When ScTa<sub>5</sub> (P-62m, no. 189) is calculated with LAK, the formation energy is 0.3 eV per atom. When CaHfPt<sub>2</sub>Al (I-4m2, no. 119) is calculated with HSE06 hybrid DFT, the calculated band gap is 0.0 eV.